SiGe (space group Cm), at p = 0.5 GPa
functional: PBEsol
calculated smallest valence-to-conduction band gap at the same k-point: 0.890 eV